Simulation summary

We ran DFT-PBEsol on the point defect Br_i in CaF2 in Fm-3m (lowest-energy structure on the migration pathway) (remark: not checked against measurements) and found that its defect relaxation volume in charge state +1 at EF = E_VBM is 33.6 Å3 and its relaxation volume for q = +1, EF at the CBM is 44.4 Å3.
We ran hybrid DFT (HSE06) on Nb_Hf-H_i in baddeleyite-type HfO2 (energetically preferred configuration in each charge state) (remark: not checked against measurements) and found that its defect relaxation volume in charge state -1 at EF = E_VBM is 0.9 Å3 and its relaxation volume for q = -1, EF at the CBM is 0.9 Å3.
When C_Si-Mg_Si in 4H-SiC (energetically preferred configuration in each charge state) is calculated with hybrid DFT (HSE06) (remark: not checked against measurements), the defect relaxation volume in charge state -2 at EF = E_VBM is -2.1 Å3, the relaxation volume for q = -2, EF at the CBM is -2.8 Å3, the slope of defect formation energy vs. (001) biaxial tensile strain, charge state -2, Fermi level at VBM is 91 meV/%, the strain derivative of the defect formation energy for uniaxial stress along [100] (tensile strain positive), charge state -2, EF at the VBM, minimum over defect orientations is 9 meV/% and the maximum strain derivative of the defect formation energy over orientations, uniaxial tension along [100], charge state -2, Fermi level at the VBM is 54 meV/%.
When B_C-Be_C in C in Fd-3m (energetically preferred configuration in each charge state) is calculated with DFT (r2SCAN), the relaxation volume in charge state 0 is 6.1 Å3, the (dE_f/dε_∥)_min over orientations, (001) biaxial strain, tension positive, q = 0 is -345 meV/%, the upper bound over defect orientations of the formation energy change per unit tensile biaxial strain in the (001) plane, defect charge 0 is -285 meV/%, the rate of change of the formation energy with uniaxial-stress tensile strain along [110], q = 0, lowest value over orientations is -241 meV/% and the dE_f/dε for uniaxial stress ∥ [110] (ε > 0 in tension, q = 0, max. over orientations) is -99 meV/%.
When Sn_Ge-V_Ge in argutite (GeO2) (lowest-energy structure on the migration pathway) is calculated with DFT (r2SCAN) (remark: a rival form or path lies close; not checked against measurements), the defect relaxation volume in charge state -4 at EF = E_VBM is 18.8 Å3 and the relaxation volume for q = -4, EF at the CBM is -14.1 Å3.
We ran DD-r2SCAN on N_O-N_O in MgO in Fm-3m (energetically preferred configuration in each charge state) (remark: not checked against measurements) and found that its defect relaxation volume in charge state +2 at EF = E_VBM is 14.0 Å3 and its relaxation volume for q = +2, EF at the CBM is 34.8 Å3.
When C_O-K_i in α-quartz SiO2 in P3_221 (energetically preferred configuration in each charge state) is calculated with DFT (r2SCAN) (remark: not checked against measurements), the relaxation volume in charge state 0 is 31.4 Å3.
We ran DD-r2SCAN on Hf_Ga-Li_Ga in beta-Ga2O3 in C2/m (energetically preferred configuration in each charge state) (remark: not checked against measurements) and found that its defect relaxation volume in charge state -1 at EF = E_VBM is 10.4 Å3, its relaxation volume for q = -1, EF at the CBM is 3.2 Å3, its slope of defect formation energy vs. (001) biaxial tensile strain, charge state -1, Fermi level at VBM is -163 meV/% and its strain sensitivity of the charged-state formation energy at the VBM, q = -1, uniaxial tensile stress along [100], signed per unit tensile strain is -42 meV/%.
We ran DFT (r2SCAN) on Cd_Ga-V_P in cubic GaP (energetically preferred configuration in each charge state) (remark: not checked against measurements) and found that its relaxation volume in charge state 0 is -10.3 Å3, its slope of the defect formation energy versus biaxial strain in the (001) plane (tensile positive) for charge state 0 is 65 meV/%, its rate of change of the formation energy with uniaxial-stress tensile strain along [110], q = 0, lowest value over orientations is 9 meV/% and its dE_f/dε for uniaxial stress ∥ [110] (ε > 0 in tension, q = 0, max. over orientations) is 55 meV/%.
When Al_Si-H_i in zircon-type HfSiO4 (energetically preferred configuration in each charge state) is calculated with hybrid DFT (HSE06) (remark: not checked against measurements), the relaxation volume in charge state 0 is 5.6 Å3, the slope of the defect formation energy versus biaxial strain in the (001) plane (tensile positive) for charge state 0 is -63 meV/%, the rate of change of the formation energy with uniaxial-stress tensile strain along [100], q = 0, lowest value over orientations is -61 meV/% and the dE_f/dε for uniaxial stress ∥ [100] (ε > 0 in tension, q = 0, max. over orientations) is 1 meV/%.
We ran DFT (r2SCAN) on Al_Hf-Ta_Hf in HfZrO4 in Pc (ordered alloy, lowest-energy configuration for each charge state) (remark: not checked against measurements) and found that its relaxation volume in charge state 0 is -6.0 Å3, its slope of the defect formation energy versus biaxial strain in the (001) plane (tensile positive) for charge state 0 is 86 meV/% and its strain coefficient of the formation energy for uniaxial stress along [100], tension positive, charge state q = 0 is -16 meV/%.
We ran DD-r2SCAN on V_Zn-V_Zn in zinc-blende ZnTe (energetically preferred configuration in each charge state) (remark: the pair may not be bound; not checked against measurements) and found that its defect relaxation volume in charge state -3 at EF = E_VBM is -27.6 Å3, its relaxation volume for q = -3, EF at the CBM is -78.3 Å3, its lower bound over defect orientations of the formation energy change per unit tensile biaxial strain in the (001) plane, charge -3, Fermi level at VBM is 71 meV/%, its maximum dE_f/dε over defect orientations for biaxial tensile strain in the (001) plane, q = -3, EF at the VBM is 98 meV/%, its strain derivative of the defect formation energy for uniaxial stress along [110] (tensile strain positive), charge state -3, EF at the VBM, minimum over defect orientations is 26 meV/% and its maximum strain derivative of the defect formation energy over orientations, uniaxial tension along [110], charge state -3, Fermi level at the VBM is 71 meV/%.
We ran hybrid DFT (HSE06) on Hf_Si-Mg_Si in β-Si3N4 (energetically preferred configuration in each charge state) (remark: not checked against measurements) and found that its defect relaxation volume in charge state -2 at EF = E_VBM is 20.9 Å3, its relaxation volume for q = -2, EF at the CBM is 16.5 Å3, its slope of defect formation energy vs. (001) biaxial tensile strain, charge state -2, Fermi level at VBM is -377 meV/%, its strain derivative of the defect formation energy for uniaxial stress along [100] (tensile strain positive), charge state -2, EF at the VBM, minimum over defect orientations is -215 meV/% and its maximum strain derivative of the defect formation energy over orientations, uniaxial tension along [100], charge state -2, Fermi level at the VBM is -27 meV/%.
When the point defect Nb_Zr in rock-salt ZrN is calculated with DFT (r2SCAN) (remark: not checked against measurements), the trace of the relaxation volume tensor is -2.6 Å3, the dE_f/dε for biaxial strain in the (001) plane, tension positive is 68 meV/% and the strain derivative of the defect formation energy under uniaxial tension along [100] is 28 meV/%.
We ran hybrid DFT (HSE06) on Li on Ga's site next to interstitial H in wurtzite GaN in P63mc (in its lowest form at each charge) (remark: not checked against measurements) and found that its relaxation volume in charge state 0 is 4.9 Å3, its slope of the defect formation energy versus biaxial strain in the (001) plane (tensile positive) for charge state 0 is -84 meV/%, its rate of change of the formation energy with uniaxial-stress tensile strain along [100], q = 0, lowest value over orientations is -51 meV/% and its dE_f/dε for uniaxial stress ∥ [100] (ε > 0 in tension, q = 0, max. over orientations) is -17 meV/%.
When the point defect Cr_i in c-BN (lowest-energy structure on the migration pathway) is calculated with DFT-PBEsol (remark: not checked against measurements), the relaxation volume in charge state 0 is 16.7 Å3.
When Si_Al-Ti_Al in wurtzite AlN (energetically preferred configuration in each charge state) is calculated with DD-r2SCAN (remark: not checked against measurements), the relaxation volume in charge state 0 is 3.7 Å3, the slope of the defect formation energy versus biaxial strain in the (001) plane (tensile positive) for charge state 0 is -154 meV/%, the rate of change of the formation energy with uniaxial-stress tensile strain along [100], q = 0, lowest value over orientations is -76 meV/% and the dE_f/dε for uniaxial stress ∥ [100] (ε > 0 in tension, q = 0, max. over orientations) is -43 meV/%.
When N_i-V_Zr in Zr4Al3 in P6/mmm (Zr vacancy on the 2d site) is calculated with DFT (r2SCAN) (remark: probably only metastable against splitting into two defects), the Ω_rel (supercell size: 189 sites) is 1.1 Å3, the minimum interatomic distance between the defect atom and Zr is 2.12 Å, the separation between the N defect and the vacancy center is 1.65 Å and the Bader charge on the N point-defect atom is -1.69 e.
When the point defect Cl_i in cubic BAs (lowest-energy structure on the migration pathway) is calculated with hybrid DFT (HSE06) (remark: not checked against measurements), the defect relaxation volume in charge state -1 at EF = E_VBM is 23.3 Å3 and the relaxation volume for q = -1, EF at the CBM is 24.3 Å3.
We ran DD-r2SCAN on Al_La-Ge_La in hexagonal La2O3 (energetically preferred configuration in each charge state) (remark: depends on the cell's size; not checked against measurements) and found that its defect relaxation volume in charge state -3 at EF = E_VBM is 8.9 Å3, its relaxation volume for q = -3, EF at the CBM is 7.5 Å3, its slope of defect formation energy vs. (001) biaxial tensile strain, charge state -3, Fermi level at VBM is -122 meV/%, its strain derivative of the defect formation energy for uniaxial stress along [100] (tensile strain positive), charge state -3, EF at the VBM, minimum over defect orientations is -91 meV/% and its maximum strain derivative of the defect formation energy over orientations, uniaxial tension along [100], charge state -3, Fermi level at the VBM is 11 meV/%.
When C at a vacancy trap on the N sublattice of Ta4N3 in I4/mmm (minimum-energy V_N site, C neighbors: 6 Ta) is calculated with DFT (r2SCAN) (remark: rough, from a coarse k-mesh), the trace of the relaxation volume tensor is 1.2 Å3.
We ran hybrid DFT (HSE06) on C_O-Sr_Zr in monoclinic ZrO2 in P2_1/c (energetically preferred configuration in each charge state) (remark: not checked against measurements) and found that its relaxation volume in charge state 0 is 13.8 Å3, its slope of the defect formation energy versus biaxial strain in the (001) plane (tensile positive) for charge state 0 is -136 meV/% and its strain coefficient of the formation energy for uniaxial stress along [100], tension positive, charge state q = 0 is -64 meV/%.
When S_Si-Se_Si in diamond cubic Si in Fd-3m (energetically preferred configuration in each charge state) is calculated with DD-r2SCAN, the relaxation volume in charge state 0 is 3.3 Å3, the slope of the defect formation energy versus biaxial strain in the (001) plane (tensile positive) for charge state 0 is -26 meV/%, the rate of change of the formation energy with uniaxial-stress tensile strain along [110], q = 0, lowest value over orientations is -33 meV/% and the dE_f/dε for uniaxial stress ∥ [110] (ε > 0 in tension, q = 0, max. over orientations) is 8 meV/%.
When interstitial I in HfN in Fm-3m (most stable site, I takes a site of N and pushes that atom out, I next to 6 Hf and 12 N, host N displaced off the lattice sites) is calculated with DFT (r2SCAN) (remark: rough, from a coarse k-mesh), the trace of the relaxation volume tensor is 37.9 Å3.